First-principles data

A zirconium dopant on an yttrium site in C15 YFe2 (1/8 substitution) was studied in PET-OMat-S (machine-learned potential), where its ΔE_sub equals -0.67 eV.
Within DFT-r2SCAN, a nitrogen dopant on an oxygen site (next to 2 Ti) in barium lead titanium oxide BaPbTi2O6 in I4mm (1/24 substitution) (remark: doubtful: it includes the strain energy of another functional's geometry) is found to have a ΔE_sub of 5.09 eV.
A selenium dopant on an arsenic site (site 5 of 6) in GaB5As6 in Cm (1/18 substitution) was studied in DFT-r2SCAN, where its ΔE_sub equals 1.70 eV.
Within DFT-r2SCAN, Ge substituting for Al (next to 6 Al and 6 Ta) in Ta3Al5 in P4/mmm (1 in 20) (remark: doubtful: it includes the strain energy of another functional's geometry) is found to have a ΔE_sub of 0.86 eV.